Calculated properties

HfTiO4 (I41/a) | DFT-r2SCAN (remark: has imaginary modes) | most imaginary phonon frequency: -34 cm-1 | highest phonon frequency: 844 cm-1 | highest longitudinal phonon frequency at gamma: 837 cm-1
β-GaLiO2 | DFT-r2SCAN | spontaneous polarisation: 88.9 μC/cm² | switching barrier upper bound: 53.6 meV/atom | polar well depth upper bound: 47.4 meV/atom | ideal switching field upper bound: 27.7 MV/cm | non-polar reference's energy above the crystal: 47.4 meV/atom
BaMo2O11Se2 (Cmc21) | DFT-r2SCAN | strongest infrared line: 567 cm-1 | strongest infrared line's intensity: 2395 km/mol | total infrared intensity: 14496 km/mol | highest polar longitudinal frequency: 986 cm-1
CoSO4·H2O (C2/c) | r2SCAN+U | energy above hull: 0.0 meV/atom | density: 3.24 g/cm³ [measured: density 3.075 g/cm³]